Q: What does DFT-PBEsol give for AlMg₂Rh₄Si in P4/mmm (remark: doubtful)?
A: The E_mix (ref. MgRh₂Si and MgRh₂Al, both Fm3̄m) is -35.90 meV atom⁻¹.